According to PBEsol, Cd substituting for Hg (site 2 of 2) in Hg2Zn3Se4Te in Cm (1 in 6) has a theoretical energy gap between occupied and unoccupied states of 0.000 eV.
According to rVV10, S at the Se position (SSe) (site 6 of 6) in Ga3 In1 Se3 Te1 in P1, triclinic (sublattice concentration 1/12) has a theoretical energy gap between occupied and unoccupied states of 0.094 eV.
At the HSE06+D3(BJ) level, P at the Te position (PTe) (site 3 of 4) in I1 Ta1 Te4 in P-1, triclinic (12.5% P doping) shows a theoretical energy gap between occupied and unoccupied states of 0.000 eV.
At the PBEsol level, a neutral Sn vacancy in LiScPdSn in F-43m (32-atom cell) shows a theoretical energy gap between occupied and unoccupied states of 0.000 eV.
At the PBEsol+D3 level, Cu1 In5 Se8 in C2, monoclinic shows a theoretical energy gap between occupied and unoccupied states of 0.070 eV.
According to BEEF-vdW, Cu3 O4 Sr1 in Cmmm, orthorhombic (remark: doubtful: the moment doesn't fit the electron count, so bands are partly filled on this k-mesh) has a theoretical energy gap between occupied and unoccupied states of 0.000 eV.
At the LDA level, W at the Sc position (WSc) in CsCl-type ScCo (sublattice concentration 1/16) (remark: doubtful: the moment doesn't fit the electron count, so bands are partly filled on this k-mesh) shows a theoretical energy gap between occupied and unoccupied states of 0.000 eV.
According to r2SCAN+rVV10, As at the S position (AsS) (next to 2 Al) in Ac1 Al1 S3 in C2/m, monoclinic (sublattice concentration 1/18) has a theoretical energy gap between occupied and unoccupied states of 0.792 eV.
According to SCAN+rVV10, Ge at the Si position (GeSi) (4-fold site) in Co3 Si7 in Im-3m, cubic (sublattice concentration 1/28) has a theoretical energy gap between occupied and unoccupied states of 0.197 eV.
At the SCAN+rVV10 level, Ir at the Zn position (IrZn) (site 1 of 3) in tetragonal zinc phosphide (sublattice concentration 1/24) shows a theoretical energy gap between occupied and unoccupied states of 0.000 eV.
At the r²SCAN level, Sb at the Se position (SbSe) in stannite CZTSe (sublattice concentration 1/16) shows a theoretical energy gap between occupied and unoccupied states of 0.000 eV.
According to DD-r2SCANH, In at the Sr position (InSr) in strontium dialuminate (SrAl4O7) in C2/c, monoclinic (sublattice concentration 1/4) has a theoretical energy gap between occupied and unoccupied states of 3.028 eV, a total spin magnetic moment of the cell of 1 Bohr magnetons and a maximum spin magnetic moment on a single atom of 0.522 Bohr magnetons.
At the OFR2 level, Sb at the Sn position (SbSn) (site 1 of 3) in Cd1 Sn5 Te6 in C2/m, monoclinic (sublattice concentration 1/15) shows a theoretical energy gap between occupied and unoccupied states of 0.000 eV.
At the LDA level, Te at the In position (TeIn) in wurtzite indium antimonide in P6_3mc, hexagonal (5.56% Te doping) shows a theoretical energy gap between occupied and unoccupied states of 0.000 eV.
At the LDA level, chalcopyrite zinc tin antimonide (remark: doubtful: the k-points may have missed a band edge, or a crossing of bands) shows a theoretical energy gap between occupied and unoccupied states of 0.030 eV.
According to HSE06, a neutral Bi-on-In antisite in RbInBiH in R3m (32-atom cell) has a theoretical energy gap between occupied and unoccupied states of 0.000 eV.
At the r2SCAN+rVV10 level, Cr at the Zr position (CrZr) in cubic barium zirconate in Pm-3m, cubic (25% Cr doping) (remark: doubtful: the run may have ended in a false, metastable or unconverged electronic or spin state) shows a theoretical energy gap between occupied and unoccupied states of 0.000 eV.
According to HSE12, Co at the Mn position (CoMn) in Br5 Li2 Mn1 in Cm, monoclinic (sublattice concentration 1/4) has a theoretical energy gap between occupied and unoccupied states of 1.491 eV, a total spin magnetic moment of the cell of 2 Bohr magnetons and a maximum spin magnetic moment on a single atom of 4.070 Bohr magnetons.
At the DD-r2SCANH level, Ag at the Zn position (AgZn) in β-zinc oxalate (sublattice concentration 1/4) shows a theoretical energy gap between occupied and unoccupied states of 3.807 eV, a total spin magnetic moment of the cell of 1 Bohr magnetons and a maximum spin magnetic moment on a single atom of 0.630 Bohr magnetons.
At the MS1 level, a neutral Hg vacancy (site 2 of 4) in Hg4ZnSe2Te3 in Cm (30-atom cell) shows a theoretical energy gap between occupied and unoccupied states of 0.000 eV.
At the HSE06 level, P at the O position (PO) (2-fold site) in pyrochlore indium germanate (sublattice concentration 1/28) (remark: doubtful: the k-points may have missed a band edge, or a crossing of bands) shows a theoretical energy gap between occupied and unoccupied states of 0.362 eV.
At the HSE06 level, S at the P position (SP) in tantalum phosphide (TaP) in I4_1md, tetragonal (sublattice concentration 1/18) shows a theoretical energy gap between occupied and unoccupied states of 0.000 eV.
At the HSE06 level, Cd at the In position (CdIn) (next to 1 As and 3 Sb) in Al1 As1 In1 Sb1 in R3m, rhombohedral (sublattice concentration 1/8) shows a theoretical energy gap between occupied and unoccupied states of 0.000 eV.
According to r²SCAN, Cd at the Ca position (CdCa) (11-fold site) in Ca3 O1 Si1 in Imma, orthorhombic (sublattice concentration 1/18) has a theoretical energy gap between occupied and unoccupied states of 0.059 eV.